| Formula | Symmetry | Method | Remark | Mixing energy relative to CaMnRuP2 and CaCoRuP2 in the I-4m2 structure [meV per atom] |
|---|---|---|---|---|
| Ru3Co2MnCa3P6 | F222, orthorhombic | r²SCAN | doubtful: it includes the strain energy of another functional's geometry | -3.194 |